Calculated properties

Compound; Symmetry; Functional; Result; experiment
rutile titania; P42/mnm, no. 136; GW (G₀W₀@r²SCAN); "calculated smallest direct gap 3.38 eV; quasiparticle weight at the valence band maximum 0.72; renormalisation factor Z at the conduction-band minimum 0.73"; smallest direct gap = 3.2 eV (rutile)
Ac2UO6; Immm; hybrid DFT (HSE06); "calculated smallest direct gap 3.19 eV; calculated band-gap energy (incl. SOC) 2.90 eV; calculated direct band gap with SOC 3.00 eV"; -
hexagonal cesium zinc trifluoride; P63/mmc, no. 194; hybrid DFT (HSE06); "calculated smallest direct gap 7.28 eV; calculated band-gap energy (incl. SOC) 7.25 eV"; -
Ba2Ca3Sb4; P21/c; hybrid DFT (HSE06); "calculated smallest direct gap 1.02 eV; calculated band-gap energy (incl. SOC) 0.89 eV; calculated direct band gap with SOC 0.90 eV"; -